First-principles data

| Compound | Symmetry | System | Method | Remark | Result |
|---|---|---|---|---|---|
| CdGa₄Se₈Zn | C2, monoclinic | - | PET-MAD-S 1.6 (machine-learned potential) | - | volume per atom 25.2 A^3/atom |
| Cd₂STe | P3m1, trigonal | - | B3LYP | - | theoretical E_g 1.11 eV |
| reidite (ZrSiO4) | I41/a | -2% biaxial strain in the (100) plane | r2SCAN | - | hole conductivity effective mass (directional harmonic mean) 1.325 m0 |
| As₂In₄NP | Cm, monoclinic | +0.8% biaxial strain in the (001) plane | PET-OMAD-S (machine-learned potential) | - | strain energy per atom 0.921 meV/atom; mean in-plane stress σ_∥ (positive = tensile) 0.783 GPa |
| Hg₃S₃Se₂Zn₂ | Cm, monoclinic | - | r2SCAN | - | volume per atom 24.5 A^3/atom |
| SmNi2Si3 | P6/mmm | - | PET-OMat-S (machine-learned potential) | - | frequency of the lowest Γ-point optical mode (negative values denote imaginary frequencies) 125.7 cm-1 |
| Ni₃PtSi₄ | R3, rhombohedral | - | PBEsol | - | average DOS within approximately ±0.2 eV of the Fermi level 0.372 states/eV per atom |
| N₂Ta₃W | Imm2, orthorhombic | - | PET-MAD-S 1.6 (machine-learned potential) | - | ΔE_f -0.75 eV per atom |
| O₆Pb₂TiZr | P4/mmm, tetragonal | - | PBE | doubtful | effective mass of electrons 0.74 m0 |
| CaTiO2Te | P3m1 | - | MACE-MPA-0 (machine-learned potential) | without LO-TO splitting | highest Γ-point phonon frequency 517 cm-1 |
| C₂WZr | R3̄m, rhombohedral | - | RPBE | - | average DOS within approximately ±0.2 eV of the Fermi level 0.293 states/eV per atom; ⟨v_F⟩ 5.848 10⁵ m/s |
| Ba2ZrPbO6 | P4/mmm | +1.5% uniaxial strain along [001] | PBEsol | - | strain energy per atom 2.260 meV/atom; σ (uniaxial, tension positive) 3.347 GPa |